Computed values

* short-circuited NiSi₂(001)/wz-AlN(0001)/NiSi₂(001) heterostructure with each electrode terminated by its Si plane, abrupt single-domain model, 8 cation planes across the film, NiSi₂ (Fm-3m fluorite) lattice-matched to the film by strain: r2SCAN+rVV10 (remark: not checked against measurements; an electrode reconstructed) electric field across the film thickness (negative when opposing the polarisation) 4.3 MV/cm